Calculated properties

Formula; Symmetry; Theory; Formation energy [eV per atom]
intermetallic Sc2OsRh; #225; PBEsol; -0.7